Calculated properties

[r2SCAN+rVV10] bare (10-10) surface of AlN, etch step *AlCl + Cl2(g) → *AlCl-Cl + Cl (on 1 Al), where Cl is shared with Al (Cl2 splitting its Cl-Cl bond; once the site has reacted with 1 Cl2), simulation box with 0.93 nm² in-plane area (remark: the saddle covers only a later part of the step): Δμ⊥ per cell (initial surface → TS, outward positive) = -0.27 e Å
[RPA@PBEsol//r2SCAN+rVV10] RuCp2 adsorbed on bare β-Si3N4(0001), molecularly adsorbed at 0.67 per nm² (remark: not checked against measurements; partly dissociated, with a bond stretched by over 18%; the surface is metastable, as it has a lower form): adsorption energy, negative when adsorption is favourable = -2.95 eV
[DD-r2SCAN] InGaZnO4 [P2/m, #10], vacancy–W complex (V_Ga–W_In), cation-ordered structure, In site coordinated by 6 O, average distance 2.19 Å, total magnetic moment 1 μB for q = +1 and 0 μB for q = 0, metastable configuration for q = +1 (remark: the same atoms are lower as another defect; such barriers missed their lab check, and real ones can be far lower): classical activation energy for electron capture at charge +1, from the CC diagram = 0.26 eV, Marcus barrier for electron capture in charge state +1 = 0.39 eV, Marcus activation energy for hole capture by the defect in charge state 0 = 0.03 eV
[HSE06 on r2SCAN geometries] In-Ga-Zn oxide (amorphous, 3:1:1 metal atomic ratio), In atom (bonded to 5 O; to 6 O without the defect; 2.04 Å from the defect) at an O vacancy (charge 0; the missing O was bonded to 2 In, 1 Ga and 1 Zn; nearest metals Ga at 1.4 Å, In at 2.0 Å, In at 2.2 Å, Zn at 2.6 Å and Ga at 3.2 Å) (remark: such values missed their lab check, which had only other elements; a learned potential made the glass; it may ionize in a larger cell): ¹¹⁵In C_Q = 260 MHz
[harmonic transition-state theory on RPBE//rev-vdW-DF2] SiH4* dissociation to SiH3* + H* on Cl/Mo(321) with 7.2 Cl atoms/nm², slab area 1.11 × 10⁻¹⁴ cm² per cell (remark: an adsorbed state may be short-lived; it may split as it lands; the reactant is unbound in this method, so this means little): log10 of the rate constant of the forward reaction in s⁻¹ at 200 °C = 13.0, log10 of the rate constant of the forward reaction in s⁻¹ at 300 °C = 13.1, log10 of the rate constant of the forward reaction in s⁻¹ at 400 °C = 13.1
[PBEsol on HSE06 geometries] Si3N4 on the polar faces of GaN, N dangling bond (backed by two Si) (charge +1; 3.6 Å into the amorphous Si3N4 from the interface at the Ga face (0001) of GaN; nearest its centre are N at 0.0 Å, N at 1.6 Å and Si at 1.7 Å) in a stack (remark: atoms' shifts narrowly missed their lab check; one small model of the interface): defect-induced Si 2p BE shift without final-state effects (one atom 3.1 Å from the defect center, lower signed value of the 2 site types there) = 0.37 eV, defect-induced initial-state Si 2p binding-energy shift for one atom 3.1 Å from the defect center (higher-valued of 2 site types at that distance) = 0.56 eV, Si 2p ΔBE due to the defect (initial state, single atom, r = 3.4 Å from the defect centre) = 0.21 eV
[DD-r2SCAN] wurtzite GaN [P63mc], Fe on Ga's site next to a vacancy of Ga, in its lowest form at each charge (remark: the spin is unsure; not checked against measurements): (0/−1) acceptor level above the valence band = 1.71 eV, pressure derivative of the (0/-1) level position above the valence-band maximum = -1 meV/GPa, pressure dependence of the (0/-1) level depth below EC, d(EC − ET)/dP = 39 meV/GPa
[DFT-r2SCAN] AlAs, H–O complex (H_i–O_As), charge 0, atom: Al with 1 H at 1.87 Å, 1 O at 1.96 Å and 3 As at 2.55 to 2.59 Å, 1.9 Å from the defect: Al Bader charge q (ground state) = 2.12 e, defect-induced change in the Bader charge on aluminum = 0.13 e
[HISS + transition-state theory with a kT/h prefactor] a regular Si-O bond near the interface of SiO2 on Si0.5Ge0.5(001) strained to Si, 0.6 Å into the Si0.5Ge0.5 from interface 1, total charge 0, reaction: Si-O + NH3 → Si-NH2 + H-O (remark: one path at one site in one model; the bonds that change differ from those named; not checked against measurements): decadic logarithm of the forward rate constant in 1/s, corrected for zero-point energy, at 125 °C = -7.3, decadic logarithm of the forward rate constant in 1/s, corrected for zero-point energy, at 400 °C = 1.2, log10(k_rev/s⁻¹) with zero-point energy correction at 125 °C = 10.4, log10(k_rev/s⁻¹) with zero-point energy correction at 400 °C = 11.7
[HSE06 on r2SCAN geometries] GaAs [F-43m, #216], Se_As at the As core of the Lomer edge dislocation, Burgers vector 1/2⟨110⟩, line along ⟨110⟩, glide plane (001), core structure: 5/7 ring, one defect per 16.0 Å of line (remark: the same calculation in r2SCAN missed its lab check in Si; may be much too strong, as the cell's other dislocations add to the shear; includes the potential of a charged line, which depends on the cell; the crystal between the cell's cores is strongly sheared): Eb to the dislocation (Eb > 0 attractive), EF − E_VBM = 0.28 eV = 0.04 eV, Eb to the dislocation (Eb > 0 attractive), EF − E_VBM = 0.69 eV = 0.04 eV
[RPBE//rev-vdW-DF2] the reaction RhCl(CO)2* → RhCl(CO)* + CO* on Rh(111) precovered with 11.9 Al per nm², 1.01 nm² cell (remark: a bond is so stretched that an adsorbate may be little more than its pieces; an adsorbed state may be short-lived; it may split as it lands; the search may have missed a lower arrangement of the layer): barrier height from the adsorbed reactant to the transition state = 0.75 eV
[RPBE ΔSCF on r2SCAN+rVV10 geometries] bare CoSi2(111), ending in a Si-Co-Si trilayer, O atom (in Cl2OW; bonded to W, and to Si and Co of the surface) of reacted WOCl4 (split into Cl2OW (on Co and Si), Cl (on Si) and Cl (on Co and Si)), coverage 0.91 per nm² (remark: its lab check passed, but had no case like this; other products may be lower): EB(O 1s) (EF = 0, calibrated to one experimental line) = 530.80 eV
[CCSD(T)//ωB97X-D3(BJ)] the gas-phase ion-pair formation e⁻ + BMe2(CH2tBu) → BMe(CH2tBu)⁺ + CH3⁻ + e⁻ (remark: not checked against measurements): thermochemical reaction threshold ΔE(0 K) = 10.05 eV
[ωB97M-V//ωB97X-D3(BJ)] gas-phase oxidative addition IrCp + CH3OH → IrH(CH3O)Cp (remark: this method missed its lab check on activation energies; strong spin-orbit coupling is left out): enthalpy of activation at 298 K (triplet pathway, from separated reactants) = -40.9 kJ/mol
[optB88-vdW on rev-vdW-DF2 geometries] Si(111), with one OH on each top Si atom, ordered monolayer of the aminosilane C8H21NSi (O-H* + R-SiMe2(NMe2) → O-SiMe2R* + HNMe2, R = butyl) (remark: this kind of calculation missed its lab check): surface density that minimises the energy per adsorbed molecule (2.23, 2.61 and 3.13 compared) = 2.23 molecules/nm²
[r2SCAN+rVV10] orthorhombic (Pca2_1) Hf0.5Zr0.5O2(001) ferroelectric capacitor with W(110) electrodes at zero bias, 8 cation planes thick, ordered alloy, bcc W strained to fit the film, abrupt single-domain model, polarization counted from cubic fluorite, with Mo in place of all the outermost cations and 1 O added for each outermost cation at its top interface, polarized toward the top interface (remark: not checked against measurements): top-contact Schottky barrier for electrons minus that of the stoichiometric contact = 0.18 eV
[DFT-r2SCAN] an extra K atom in amorphous Ru70Ta30, relaxed from the largest voids, mean over sites (remark: this method missed its lab check; a learned potential made the glass; other atoms move most in some hops; single hops understate the barrier to diffusion): minimum single-hop barrier = 1.79 eV
[HSE06 on r2SCAN geometries] zinc-blende SiC (3C, F-43m) with 3.12% Se substitution on the Si sublattice (1.5×10²¹ dopants/cm³), neutral impurities periodically arranged on sites of -43m symmetry, undoped crystal's r2SCAN cell dimensions, no spin-orbit interaction (remark: not checked against measurements; another form is close in energy, and other methods may prefer it): free-electron-to-donor ratio n/ND = 2
[DFT-HSE06] m-HfO2, W–C complex (W_Hf–C_O), energetically preferred configuration in each charge state (remark: the supercell may bias an open shell's anisotropy; not checked against measurements): sensitivity of the defect formation energy to biaxial tensile strain in the (001) plane, charge state -1, electron chemical potential at the VBM = 14 meV/%, linear coefficient of E_f(ε) for uniaxial stress in the [100] direction, ε > 0 in tension, charge state -1, εF at the VBM = -41 meV/%
[PBE0-D3(BJ)//ωB97X-D3(BJ)] MoI4 + Zn(C2H5)2 → Mo(C2H5)I3 + Zn(C2H5)I (gas-phase ligand exchange) (remark: not checked against measurements): molar reaction enthalpy ΔrH at T = 298 K = -64.7 kJ/mol
[DFT-HSE06] anatase (TiO2), vanadium incorporated on the Ti sublattice, charge -1, spin 1, about C2v symmetry, nucleus: O with 2 Ti at 1.88 to 1.95 Å and 1 V at 1.97 Å, 1.97 Å from the atom with the most spin, mean of 2 alike: ¹⁷O isotropic hyperfine coupling constant = 4.79 MHz, anisotropic part b of the ¹⁷O hyperfine interaction (A∥ = a_iso + 2b) = -0.66 MHz, site spin magnetisation (Voronoi-cell integration) = 0.006 electrons, net s-electron spin within the atom's projector augmented-wave sphere = -0.001 electrons, local p-channel spin population (PAW-sphere projection) = -0.013 electrons
[HISS] α-Al2O3, N incorporated on the O sublattice (N_O), total magnetic moment 1 μB for q = 0 and 0 μB for q = -1 (remark: such values missed their lab check): emission linewidth at 0 K for electron capture by the 0 charge state = 0.83 eV, PL band width W(0 K) for hole capture by the -1 state = 0.82 eV
[transition-state theory with Eckart tunneling on ωB97M-V//ωB97X-D3(BJ)] the gas-phase protolysis HfH(CH3O)3 + H2 → HfH2(CH3O)2 + CH3OH (remark: this method missed its lab check on rates): log10(k∞/cm³ molecule⁻¹ s⁻¹) at 100 °C = -31.2, log10(k∞/cm³ molecule⁻¹ s⁻¹) at 200 °C = -26.9, log10(k∞/cm³ molecule⁻¹ s⁻¹) at 300 °C = -24.2, log10(k∞/cm³ molecule⁻¹ s⁻¹) at 400 °C = -22.3
[r2SCAN molecular dynamics] OH-bearing amorphous SiO2 in reconstructed form, with HCl added at 1.4 per nm², recoil ejection of H2O from the surface, H2O kicked as a whole along the outward surface normal, no covalent bonds to the surface, O 2.30 Å below the highest atom, 1.45 nm² cell, 0 K (remark: not checked against measurements; may be off, as the trajectory didn't conserve energy well; a learned potential made the glass): estimated outward translational kinetic energy of emitted H2O far from the surface, given a recoil of 1.096 eV = 0.04 eV